Computed values

- hexagonal Al2BN3 (space group P6_3mc): TASK CBM effective mass 0.46 m_0
- orthorhombic ordered Hf0.25Zr0.75O2 (space group Pmmm): PBEsol volume per atom 12.6 Å3/atom
- rhombohedral PbCdTe2 (space group R-3m): PBE formation enthalpy -0.34 eV atom⁻¹
- IrCu2Al (space group R3m): LDA average DOS within approximately ±0.2 eV of the Fermi level 0.449 states/eV per atom
- orthorhombic AuTe2I (space group Pmma), (010) plane strained biaxially by +3%: PBE+D3(BJ) elastic strain energy 10.57 meV per atom, average in-plane stress (tensile positive) 1.752 GPa
- tetragonal CaO2 (space group I4/mmm): MACE-MPA-0 (machine-learned potential) (remark: doubtful: the cell is unstable against strain in DFT) arithmetic mean of the Voigt and Reuss shear moduli 41.81 GPa, VRH Young's modulus 105.0 GPa, elastic tensor component C11 224.1 GPa, elastic tensor component C12 74.77 GPa, elastic tensor component C13 53.69 GPa, elastic tensor component C33 47.73 GPa
- 21R-SiC (space group R3m), (0001) plane strained biaxially by -1.6%: GFN1-xTB (tight binding) CBM effective mass 0.57 m_0 [lab value: unstrained SiC (alpha, wurtzite, P63mc): electron mass 0.6 m_e (300 K)]
- trigonal In6AsSb5 (space group P3m1), (0001) plane strained biaxially by +2%: r2SCAN strain perpendicular to the (0001) plane -1.251 %